Q: What does r²SCAN give for BaLaS2F in P4/nmm (-1% biaxial strain in the (100) plane)?
A: The V/N is 25.8 A^3/atom.

Task: estimate the r²SCAN result for SnPtRhMn in No. 216.
Answer: V/N 15.9 A^3/atom